Computed values

| Formula | Case | Method | Remark | Result |
|---|---|---|---|---|
| aqueous-phase scission of the silicon–tin bond in SiH3-SnH3 (a molecular model for SiGeSn) by the OH⁻ ion | 3 further explicit waters, etchant at 1 mol/L, an alternative to the lowest path found, direct path with no adduct | ωB97M-V/C-PCM//B3LYP-D4 | this method missed its lab check; a structure keeps a stray imaginary mode | Δ‡G at 25 °C (greatest increase from the reactants or any preceding local minimum) 49.4 kJ mol⁻¹ |
| NMe3 adsorbed on amorphous SiO2 with 4.1 F per nm² | coverage 0.69 per nm², intact | RPBE-D3//r2SCAN+rVV10 | not checked against measurements; one small patch, and a learned potential made the glass; the surface is metastable, as it has a lower form | adsorption energy, negative when adsorption is favourable -0.42 eV |
| amorphous Si3N4 with 4.3 NH2 and 4.3 NH per nm² | reaction CHO2* + H* → H2 + CO2* at a full inhibitor layer of HCOOH (bound by HCOOH + NH2* → CHO2* + NH3; 4.3 per nm²), 1.16 nm² cell | transition-state theory on HSE06-D3(BJ)//r2SCAN+rVV10 | r2SCAN+rVV10 missed its lab check on layers' densities and losses; its edge-sharing tetrahedra may be unusually reactive; one patch of a glass that a learned potential made; the loss may only thin the layer; the slab has a lower form | base-10 logarithm of the per-site net rate in s⁻¹ at 150 °C, assuming no competing reactions -29.8; base-10 logarithm of the per-site net rate in s⁻¹ at 250 °C, assuming no competing reactions -21.5; base-10 logarithm of the per-site net rate in s⁻¹ at 350 °C, assuming no competing reactions -15.9; base-10 logarithm of the per-site net rate in s⁻¹ at 450 °C, assuming no competing reactions -11.8 |
| Pca21-phase HfO2 doped with 12.5% Al and 6.25% Ge (cation-site basis) and containing 3.12% compensating O vacancies (O-site basis) | stress-free, one quasi-random Hf26Al4Ge2O62 cell, lowest unconstrained path found for polarization reversal in 32 formula units | DFT (PBEsol) | not checked against measurements; the polar phase is strongly distorted | ferroelectric switching barrier 24.0 meV per formula unit |
| dissociation of adsorbed CH3CCHCCH2 into adsorbed CH3CCHCCH and H on the Al/Ir-terminated IrAl(110) surface | - | harmonic transition-state theory on optB88-vdW//rev-vdW-DF2 | the same calculation in rev-vdW-DF2 missed its lab check on barriers | log10 of the forward rate coefficient in s⁻¹ at 200 °C 8.6; log10 of the forward rate coefficient in s⁻¹ at 300 °C 9.4; log10 of the forward rate coefficient in s⁻¹ at 400 °C 9.9; 300 °C reverse rate constant per site at unit coverages, log10(k/s⁻¹) 5.1 |
| near-interfacial V_O defect with one F atom added, a-HfO2 on a-InGa3Zn2O8 | 6.3 Å into the amorphous InGa3Zn2O8 from interface 1 | HISS | one site in one model; includes a wider rearrangement of the stack; not checked against measurements | E_bind of F (isolated-atom reference, positive = stable against loss of the atom), same charge +1 with and without the atom 6.87 eV; binding energy with respect to atomic F (positive = exothermic binding) at E_F = E_C of amorphous InGa3Zn2O8 4.76 eV |
| gaseous Cu(allyl) | name: (allyl)copper | PBE0-D3(BJ)//ωB97X-D3(BJ) | not checked against measurements | IE_v 7.70 eV; ionization energy (adiabatic) 7.26 eV; EA_v 0.61 eV; adiabatic electron affinity (anion optimises to a rearranged structure) 0.68 eV; vertical detachment energy (VDE) of the structurally rearranged anion 0.71 eV |
| gas-phase reaction BMe2Et → BHMe2 + C2H4 | - | PBE0-D3(BJ) | not checked against measurements | reaction enthalpy at 298 K 152.5 kJ mol⁻¹; entropy of reaction at 298 K and 1 bar 153 J/(mol K) |